Crystal & System & Method & Remark & Total energy difference with respect to the polar Pca2_1 polymorph [meV per formula unit] \\
\hline
antipolar Pbca phase of HfO$_{2}$ with Ba and Nb substituted on 3.12% and 6.25% of the cation sites, respectively & zero pressure, one Hf$_{29}$Nb$_{2}$BaO$_{64}$ SQS & HSE06 on r2SCAN+rVV10 geometries & not checked against measurements & -13.7 \\
non-polar orthorhombic (Pbcn) Hf0.5Zr0.5O2 with La on 6.25% of the cation sites and Cl on 3.12% of the anion sites & stress-free, one quasi-random Hf15Zr15La2O62Cl2 cell & r2SCAN & not checked against measurements & 7.7 \\
(La, F)-codoped Pbcn Hf$_{0.5}$Zr$_{0.5}$O$_{2}$ with 3.12% of the cations replaced by La and 1.56% of the anions by F & zero pressure, one Zr$_{16}$Hf$_{15}$LaO$_{63}$F SQS & PBEsol & not checked against measurements & 79.3 \\
monoclinic (P21/c) ZrO2 with La on 6.25% of the cation sites and F on 3.12% of the anion sites & stress-free, one quasi-random Zr30La2O62F2 cell & r2SCAN & not checked against measurements & -30.3 \\